Computed values

According to r2SCAN on r2SCAN+rVV10 geometries, a surface Ru atom (bonded to O and 9 Ru, and to Cl of the adsorbate; 1.1 Å below the adsorbate-free surface's top heavy atom; one of 2 alike) beside intact adsorbed NbCl5 on Ru(0001) surface with a 1/4 ML p(2×2) oxygen adlayer in hcp hollow sites (at a coverage of 0.99/nm²) has a Bader charge on Ru in the ground state of 0.34 e and a Bader charge of Ru with the core hole (hole charge included) of 0.01 e.